Simulation summary

Calculations on the aqueous equilibrium [Al(H2O)6]³⁺ + C7H3NO4²⁻ ⇌ [Al(C7H3NO4)(H2O)3]⁺ + 3 H2O (ligand, in any protonation state: dipicolinate) with r²SCAN-D4/SMD//B3LYP-D4 with 12 explicit outer waters (remark: the same calculation in ωB97M-V/SMD missed its lab check; the method's mean absolute error on like measurements is 1.9 log units; a structure keeps a stray imaginary mode) yield a log K for binding at 25 °C of 12.3.
With DD-r²SCAN, we obtain for Bi on Ga's site in beta-Ga2O3 [C2/m] (in its lowest form at each charge) (remark: not checked against measurements) an algebraically smallest eigenvalue of Pij, the elastic dipole tensor, in the 0 charge state (positive if the crystal expands) of 18.7 eV, a middle principal value of the elastic dipole tensor Pij at q = 0 (positive = expands the crystal) of 19.3 eV and a maximum eigenvalue of the elastic dipole tensor Pij for q = 0 (positive = expansive) of 24.2 eV.